compound; symmetry; case; method; remark; result
La2RhSn4(110) slab; Amm2; film 6.5 angstroms in thickness; DFT (PBEsol); -; γ_surf 0.88 J m-2
Sc2CoGa; Fm-3m; (110) surface, 6.8 Å film; DFT (PBEsol); not the ground state; calculated bandgap 0.00 eV
W4S7Te; Pm; substitutional P impurity at the S site (PS) (site 7 of 7), substitution level 1/28; HSE06+D3(BJ); -; "calculated widest band gap in the vicinity of the Fermi level 0.829 eV; calculated energy gap between occupied and unoccupied states 0.000 eV"
Y2IrPdC; P4/mmm; -; HISS; -; mean density of states in a window of roughly ±0.4 eV centred on EF 0.316 states/eV per atom
Pd3B; Pnma; -; DFT (PBEsol); -; mean density of states in a window of roughly ±0.4 eV centred on EF 0.392 states/eV per atom
TaPd; P4/nmm; substitutional Li impurity at the Pd site (LiPd), substitution level 1/16; DFT (PBEsol); -; mean density of states in a window of roughly ±0.4 eV centred on EF 0.651 states/eV per atom
Ta3WMo(110) slab; C2/m; film 8.6 angstroms in thickness; r²SCAN+SOC; -; calculated bandgap 0.00 eV
Ta8Ag3Au; P1; -; EAM (force field); doubtful: it relaxed to a cell whose proportions differ from the given one's by over 8%; "shear modulus (VRH average) 50.48 GPa; Young's modulus E in the Hill approximation 136.6 GPa; largest normal-mode wavenumber at the simulation cell's Brillouin-zone center 170.3 1/cm; energy of mixing ΔE_mix (reference states: Ta2Au and Ta2Ag, both in space group C2/m) -4.591 meV atom⁻¹; Hill-averaged Poisson ratio 0.353; vL (polycrystal) 3.861 km/s"
Cs2LiTlCl6; Fm-3m; substitutional Na impurity at the Li site (NaLi), substitution level 1/4; r2SCAN meta-GGA; -; energy of substitution -0.08 eV
CrRh; P4/mmm; -; MS-PBEl; -; mean density of states in a window of roughly ±0.4 eV centred on EF 0.921 states/eV per atom
Mg3CdZn4S8; Cm; substitutional Cu impurity at the Mg site (CuMg) (site 2 of 3), substitution level 1/6; r2SCAN meta-GGA; -; "cell length a 26.48 Å; b lattice parameter 3.888 Å; unit-cell parameter c 6.782 Å; mean dopant-site bond length (CN = 4) 2.326 Å; change in cell volume per atom -1.446 %"
CuIn2AsSe2(100) slab; I-4m2; film 8.4 angstroms in thickness; HSE06 hybrid DFT; -; E_vac − E_VBM 5.19 eV
LaCu2Ga3; P6/mmm; substitutional Pb impurity at the Ga site (PbGa), substitution level 1/18; vdW-DF3-opt1; doubtful: it includes the strain energy of another functional's geometry; energy of substitution 1.20 eV
Sb4SiSe4S4; Imm2; -; WC; -; E_form -0.34 eV atom⁻¹
WMoSe2Te2; P-3m1; substitutional vanadium impurity at the W site, substitution level 1/6; r²SCAN+rVV10; -; "calculated widest band gap in the vicinity of the Fermi level 0.260 eV; calculated energy gap between occupied and unoccupied states 0.000 eV"
TiAl3-type Pd3In; -; substitutional Fe impurity at the Pd site (FePd) (site 2 of 2), substitution level 1/24; BEEF-vdW; doubtful: it includes the strain energy of another functional's geometry; energy of substitution 1.00 eV
CoPtGe2; P21/m; -; r2SCAN meta-GGA; -; "cell length a 5.360 Å; b lattice parameter 3.561 Å; unit-cell parameter c 6.115 Å"
WMoSi4C6; P3m1; B substituting for Si (site 1 of 4), 1 in 16; r²SCAN+SOC; doubtful: it includes the strain energy of another functional's geometry; energy of substitution 1.66 eV
Au2HgGeS4; Pmn2_1; -; DFT (PBEsol); -; E_form -0.11 eV atom⁻¹
Ge5Si4C; Cm; -; r2SCAN meta-GGA; -; mean density of states in a window of roughly ±0.4 eV centred on EF 0.059 states/eV per atom
Ru2Co3Ni; P3m1; (11-20) surface, 3.9 Å film; PET-OMat-S (machine-learned potential); -; γ_surf 2.61 J m-2
GeClBr; Pmn21; Au substituting for Ge, 1 in 8; r²SCAN+rVV10; doubtful; "net μ_spin per cell 0.001 μ_B; largest atomic spin magnetic moment 0.000 μ_B"
In2GaAlSe6(001) slab; C2/c; film 10.5 angstroms in thickness; DFT-LDA; -; E_vac − E_VBM 6.08 eV
TaPdZn2; P4/mmm; neutral Zn-on-Ta antisite, 32-atom cell; HSE06 hybrid DFT; -; mean density of states in a window of roughly ±0.4 eV centred on EF 0.376 states/eV per atom
Mo2SeS3; -; 2D form; WC; doubtful; E_vac − E_VBM 5.91 eV
SrPdAgAs2(100) slab; P4/nmm; film 6.6 angstroms in thickness; DFT (PBEsol); -; γ_surf 0.95 J m-2
double perovskite La2NiRuO6(010) slab; -; film 8.5 angstroms in thickness; HISS; -; calculated bandgap 2.77 eV
TiMnRh2; P4/mmm; neutral Rh-on-Mn antisite, 32-atom cell, from the pure elements; MACE-MPA-0 (machine-learned potential); -; formation energy 0.87 eV
NbTa7Mo; Imm2; -; BEEF-vdW; -; "mean density of states in a window of roughly ±0.4 eV centred on EF 1.250 states/eV per atom; energy of mixing ΔE_mix (reference states: NbMo8 and NbTa8, both in space group I4/mmm) -38.36 meV atom⁻¹"
Co3Ni5Cu2; P3m1; -; r2SCAN meta-GGA; -; "cell length a 2.469 Å; unit-cell parameter c 20.42 Å"
Ni3C; R-3c; substitutional Pd impurity at the Ni site (PdNi), substitution level 1/24; DFT (PBEsol); -; energy of substitution 0.50 eV
TaWMo2(110) slab; P4/mmm; film 6.7 angstroms in thickness; DFT-LDA; -; work function Φ 4.58 eV